Calculated properties

a mean-field microkinetic model on RPBE//rev-vdW-DF2 (worse than guessing on published processes) run on thermal atomic layer deposition of molybdenum on the Mo(110) surface using CpMo(CO)2NO followed by NH3 and then H2, doses: 10 Pa for 2 s then 100 Pa for 10 s then 100 Pa for 10 s, with 5 s purges (remark: this model missed its lab check; the model has no sink for the precursor's carbon, so any that stays limits growth; no growth of Mo; that may be false, as this functional puts deposition too far uphill) finished: net Mo atom uptake per ALD cycle at 400 °C = 0.044 atoms/nm²